Computed values

| Compound | Symmetry | Case | Functional | Remark | Result |
|---|---|---|---|---|---|
| IrAsTe | Pmn2_1 | neutral Ir_Te center, 24-atom simulation cell | M08-HX | doubtful: the run may have ended in a false, metastable or unconverged electronic or spin state | theoretical width of the largest electronic gap close to EF 1.642 eV; theoretical energy separation between the highest filled and lowest empty states 0.000 eV; total spin magnetic moment of the cell 0.250 μ_B; largest local spin magnetic moment μ_spin 0.188 μ_B |
| TaS2H | R3m | I_S center (site 1 of 2), 1 out of 14 | HSE06+D3(BJ) | doubtful: it includes the strain energy of another functional's geometry | substitution energy 2.38 eV |
| Hf4Fe4Ir2Rh2Al3In | Fmm2 | - | rev-vdW-DF2 | doubtful: it includes the strain energy of another functional's geometry | formation energy per atom -0.68 eV/atom |
| Mg4Zn2S4TeSe | Cm | - | DFT-PBEsol | - | electron effective mass 0.20 mₑ |
| SnSi13 | Imm2 | neutral Sn_i center, in the silicon-rich limit, using a cell of 28 atoms | DFT (LDA) | doubtful: it includes the strain energy of another functional's geometry | ΔEf 2.44 eV |
| MgCr2Te4 | Fd-3m | neutral Cu interstitial, 28-atom cell, from the pure elements | MACE-MPA-0 (machine-learned potential) | - | ΔEf 0.37 eV |
| Ca4Pt3 | R-3m | (10-11) surface plane, thickness t = 8.3 Å | MACE-MPA-0 (machine-learned potential) | - | surface energy γ 0.71 J m-2 |
| CrPt6In | P4/mmm | neutral Cr_Pt center (next to 4 Cr and 8 Pt), 32-atom simulation cell | DFT-PBEsol | doubtful | average nearest-neighbor outward relaxation at the defect site -0.043 Å; greatest distance moved by any host atom 0.056 Å |
| Sc2Ni6Si | P-3m1 | - | PET-OMat-S (machine-learned potential) | - | isotropic shear modulus μ (Hill approximation) 41.54 GPa; E_VRH 114.5 GPa; elastic constant C11 254.7 GPa; elastic constant C12 94.75 GPa; elastic constant C13 118.1 GPa; elastic constant C33 232.2 GPa |
| Zr2TiGeO8 | P2 | Si_Ge center, 1 out of 4 | MACE-MPA-0 (machine-learned potential) | - | substitution energy -2.60 eV |
| V4AuC2S | P-6m2 | - | PBEsol+DMFT | - | largest local d moment surviving at long times in the paramagnet 0.197 μ_B; max. instantaneous d moment 1.806 μ_B |
| CrPO5 | Cc | neutral P vacancy, 28-atom cell | WC | - | total spin magnetic moment of the cell 1 μ_B; largest local spin magnetic moment μ_spin 0.388 μ_B |
| MgLaSb2 | P4/nmm | neutral Mg_Sb center (8-fold site), 32-atom simulation cell | HSEsol | - | mean density of states in a window of roughly ±0.4 eV centred on EF 0.424 states/eV per atom |
| Fe6Co2Pd3Ni | P4mm | Cu substituting for Co (site 2 of 2), 12.5% Cu | DFT-PBEsol | - | mean density of states in a window of roughly ±0.4 eV centred on EF 0.830 states/eV per atom; electron spin polarization in an energy window around EF -54.93 %; total spin magnetic moment of the cell 85.1 μ_B; largest local spin magnetic moment μ_spin 2.946 μ_B |
| BiIn2GaS6 | P21/m | (010) surface, 7.6 Å film | r²SCAN+D4 | - | surface energy γ 0.47 J m-2 |
| Fe2Al3 | I4/mmm | - | MACE-MPA-0 (machine-learned potential) | - | elastic constant C44 136.5 GPa; VRH Poisson's ratio 0.231; longitudinal sound speed in the polycrystalline material 7.300 km/s; transverse acoustic velocity vT in polycrystalline form 4.319 km/s; Debye temperature from elastic constants 618.9 K |
| ScPtNiSn | F-43m | - | DFT-PBEsol | - | unit-cell parameter a 6.373 Å |
| Zr3Ag3S8 | R-3m | In_Ag center (6-fold site), 1 out of 6 | r²SCAN+SOC | - | substitution energy -2.55 eV |
| HfSnGe2O8 | Imm2 | (100) surface plane, thickness t = 9.8 Å | DFT-HSE06 | - | EA 5.44 eV |
| Cs2RuCl6 | Fm-3m | (110) surface, 10.7 Å film | DFT-HSE06 | - | largest local spin magnetic moment μ_spin 1.556 μ_B |
| In3Al3PAs5 | Pm | Si_Al center (next to 3 As and 1 P), 1 out of 6 | DFT-r2SCAN | - | unit-cell parameter a 7.221 Å; lattice constant b 4.128 Å; cell parameter along the c axis 10.11 Å; mean distance between the dopant and its 4 nearest neighbours 2.458 Å; relative change in volume per atom 0.094 % |
| Fe6CoPd5 | Immm | (001) surface, 16.8 Å film | DFT-PBEsol | - | mean nearest-neighbour (NN) spacing 2.531 Å; film thickness (nucleus to nucleus) 15.05 Å; closest atom–atom distance 2.385 Å |
| NiCu3Al | R3m | (11-20) surface plane, thickness t = 9.1 Å | MS1 | - | net magnetic moment μ 0.13 μB/atom |
| Ba4ZnHgO6 | Cc | - | DFT-HSE06 | - | theoretical band gap 3.28 eV |
| CaPdGa2Ge | I4mm | (100) surface plane, thickness t = 4.1 Å | r²SCAN+SOC | doubtful | mean density of states in a window of roughly ±0.2 eV centred on EF 0.426 states/eV per atom |
| Ta3W3Mo2 | Amm2 | neutral Mo_Ta center (next to 2 Mo, 2 Ta and 4 W), 32-atom simulation cell | DFT-r2SCAN | - | average nearest-neighbor outward relaxation at the defect site -0.023 Å; greatest distance moved by any host atom 0.035 Å |
| Cd2Si2AsP3 | C2 | - | DFT-r2SCAN | - | ⟨ε∞⟩ 10.01; isotropically averaged refractive index n(λ → ∞) 3.164 |
| thallium cadmium chloride (TlCdCl3) | Imma | Se_Cl center (site 2 of 2), 1 out of 18 | DFT-PBEsol | - | theoretical energy separation between the highest filled and lowest empty states 0.240 eV |
| Cd2Sn2PSb3 | C2 | neutral Cd vacancy, 32-atom cell, from the pure elements | MACE-MPA-0 (machine-learned potential) | - | ΔEf 1.01 eV |
| 1T-titanium disulfide | - | Pt_Ti center, 1 out of 9 | SevenNet-0 (machine-learned potential) | doubtful: it includes the strain energy of another functional's geometry | substitution energy 3.09 eV |
| ScMnSi | - | (100) thin film, ~8 Å thick, indexed on the ordered crystal's axes, outermost Mn replaced by Fe | rVV10 | - | net magnetic moment μ 0.61 μB/atom |
| Sb2Se3 | P21/c | sheet, 1 layer | TM | - | electron effective mass 0.34 mₑ |